DFT results

compound & space group & system & theory & remark & result \\
\hline
NbV$_3$O$_{10}$ & Pm & - & r²SCAN+rVV10 & - & average electron effective mass 2.59 m0 \\
CoPdNi$_2$ & P4/mmm & (1 1 0) facet, film thickness 5.4 Å & HSE06 hybrid DFT & doubtful: it includes the strain energy of another functional's geometry & surface energy γ 1.12 J m-2 \\
rutile VO2 & P42/mnm & Ga substituting for V, 1 in 8 & HSE06 hybrid DFT & - & density of electronic states g(E) within roughly 0.4 eV on either side of the Fermi level 0.038 states/eV per atom; DOS spin polarization near E$_F$ 99.99 %; net magnetic moment of the simulation cell (spin only) 6 Bohr magnetons; maximum site-projected spin moment 1.005 Bohr magnetons \\
lithium monoarsenide & P2$_1$/c & (0 0 1) facet, film thickness 9.4 Å & DFT-LDA & - & electron affinity (EA) 3.31 eV \\
Cr$_6$GaGe & Pm$\bar{3}$ & Pb replacing Ga, 1/4 substitution & r²SCAN-L & doubtful: it includes the strain energy of another functional's geometry & energy of substitution 3.13 eV \\
Sr2CeIrO6 & P21/c & (010) surface, 8.8 Å film & DFT (PBEsol) & - & density of electronic states g(E) within roughly 0.2 eV on either side of the Fermi level 0.355 states/eV per atom; DOS spin polarization near E$_F$ -58.48 %; maximum site-projected spin moment 0.438 Bohr magnetons \\
plutonium & Fddd & (1 1 0) facet, film thickness 10.3 Å & PBEsol+SOC & - & surface energy γ 2.03 J m-2 \\
MgGaAlS$_3$Se & Cm & - & rSCAN & doubtful: it includes the strain energy of another functional's geometry & enthalpy of formation -1.18 eV per atom \\